DFT results

Formula, Symmetry, System, Method, Work function [eV]
Ta2NbSi2, P4/mbm, "(100) surface, 13.4 Å film", DFT (r2SCAN), 4.44
AlNiLaMg, -, "slab model of the (110) surface, about 8 Å thick, orientation given in the ordered crystal's axes, with gallium in place of the outermost aluminum", DFT-PBEsol, 4.00